| compound | space group | case | theory | remark | highest phonon wavenumber at q = 0 (without LO–TO splitting) [cm^-1] |
|---|---|---|---|---|---|
| rhombohedral barium metasilicate | R3̄m | -1.5% strain applied along the [11̄00] axis | r²SCAN+D4 | without LO-TO splitting | 812 |
| monoclinic AsGa₄NP₂ | Pm | - | PET-MAD-S 1.6 (machine-learned potential) | without LO-TO splitting | 538 |
| AlVO4 | F-43m | -1% biaxial strain in the (001) plane | hybrid DFT (HSE06) | without LO-TO splitting | 1086 |
| rhombohedral CdHgTe₄Zn₂ | R3m | - | DFT (PBEsol) | without LO-TO splitting | 184 |
| Rb2O | P42/mnm | - | DFT (LDA) | without LO-TO splitting | 275 |
| tetragonal AuCuSn | I4/mmm | - | DFT (PBEsol) | without LO-TO splitting | 182 |
| orthorhombic zirconium diselenide | Pbca | - | DFT (r2SCAN) | without LO-TO splitting | 264 |
| tetragonal Al₂Mo₃ | P4/mbm | - | DFT (PBEsol) | without LO-TO splitting | 492 |
| Ca3NbN3 | Cmcm | - | PET-OMat-S (machine-learned potential) | without LO-TO splitting | 747 |
| trigonal MoNb₃S₅Se₃ | P3m1 | - | GFN1-xTB (tight binding) | doubtful: it relaxed to a cell whose proportions differ from the given one's by over 8%; without LO-TO splitting | 391 |
| TaNi6Sn | P4/mmm | on the lattice of TaPt6Sn | MACE-MPA-0 (machine-learned potential) | without LO-TO splitting | 166 |
| rhombohedral HgPb₃Se₃Te | R3m | - | DFT (r2SCAN) | without LO-TO splitting | 166 |